Computed values

MgHf₄Zr₅ [P4/mmm], neutral Nᵢ, 40 atoms per supercell
functional: r²SCAN
maximum atomic displacement in the host lattice: 0.089 Å